Calculations on AlIn in #123 with GGA-PBEsol (remark: doubtful: the cell and its end members may not have kept one structure) yield a mixing enthalpy (reference states: In and Al, both in space group I4/mmm) of 168.0 meV atom⁻¹.

Calculations on AlIn3 in #139 with PET-MAD-S 1.6 (machine-learned potential) (remark: doubtful: the cell and its end members may not have kept one structure) yield a mixing enthalpy (reference states: In and Al, both in space group I4/mmm) of 133.8 meV atom⁻¹.

With PET-OMAD-S (machine-learned potential), we obtain for Al3In in #139 (remark: doubtful) a mixing enthalpy (reference states: In and Al, both in space group I4/mmm) of 132.9 meV atom⁻¹.